Compound & Space group & Case & Theory & Result \\
\hline
K$_4$Sn$_3$Si$_9$P$_{12}$ & No. 6 & - & r2SCAN meta-GGA & calculated bandgap 1.07 eV \\
CsKAgScCl$_6$ & No. 216 & Mg dopant on an Ag site (Mg$_{Ag}$), on 1 of 4 sublattice sites & MACE-MPA-0+D3(BJ) (machine-learned potential) & energy of substitution -2.66 eV \\
ScZnAlO$_4$ & No. 160 & (11$\bar{2}$0) slab, film thickness 8.0 Å & DFT (PBEsol) & specific surface energy 1.24 J m-2 \\
CsAsO$_2$ & No. 57 & - & r2SCAN meta-GGA & E$_f$ -1.66 eV per atom \\
PtPdSe$_2$S$_2$ & No. 14 & - & HSE06@PBE & calculated minimum direct energy gap 1.566 eV \\
LuScNi$_2$Sb$_2$ & No. 160 & neutral Sc-on-Lu antisite (Sc$_{Lu}$), 24-atom simulation cell & r2SCAN meta-GGA & average outward displacement of the defect's nearest neighbors -0.040 Å; largest displacement magnitude among host-lattice atoms 0.042 Å \\
RuNiAl$_2$ & No. 123 & neutral Al-on-Ru antisite (Al$_{Ru}$), 32-atom simulation cell & DFT (PBE) & density of states N(E) averaged over approximately E$_F$ ± 0.4 eV 0.369 states/eV per atom \\
δ′-NbN & No. 194 & O dopant on a N site (O$_{N}$), on 1 of 18 sublattice sites & DFT (PBE) & energy of substitution -0.79 eV \\